First-principles data

According to LC-ωPBE-D3(BJ)/SMD//B3LYP-D4, the aqueous oxidation of the Si-H bond of SiH(NH2)2-H (a cluster model of hydrogen-rich nitride or polysilazane) by HO2⁻ (3 further explicit waters, etchant at 1 mol/L, multistep oxidation) (remark: this method missed its lab check) has a Gibbs free energy change for forming the third intermediate (adduct) from the isolated reactants at 25 °C of -17.1 kJ/mol, a Gibbs energy of the fourth transition state relative to the separated reactants (H-O forms, Si-H breaks, O-O breaks and H transfer, 25 °C) of 76.9 kJ/mol and a ΔG of the product complex vs. separated reactants (25 °C) of -436.3 kJ/mol.

At the ωB97M-V/C-PCM//B3LYP-D4 level, Si–O bond cleavage in SiF$_{3}$-OHf(OH)$_{3}$ (hafnium silicate cluster model) by OH⁻ in aqueous solution (3 added explicit waters, c(etchant) = 1 mol/L, along the associative path) (remark: this method missed its lab check; includes the metal's uptake of water; the metal may hold too few waters; forms with a further bridge, which can be much lower, were left out) shows a Gibbs free energy change for forming the third intermediate (adduct) from the isolated reactants at 25 °C of -125.3 kJ/mol, a free energy of the Si–O bond-breaking transition state TS4 relative to the isolated reactants at 25 °C of -94.9 kJ/mol and a ΔG of the product complex vs. separated reactants (25 °C) of -120.4 kJ/mol.

According to r2SCAN-D4/SMD//B3LYP-D4, Si-N bond scission by aqueous NH$_{3}$ in Si(NH$_{2}$)$_{3}$-NH$_{2}$ (a model cluster for Si3N4) (3 added explicit waters, c(etchant) = 1 mol/L, along the associative path) (remark: this method missed its lab check) has a Gibbs free energy change for forming the third intermediate (adduct) from the isolated reactants at 25 °C of 49.2 kJ/mol and a ΔG of the product complex vs. separated reactants (25 °C) of -5.2 kJ/mol.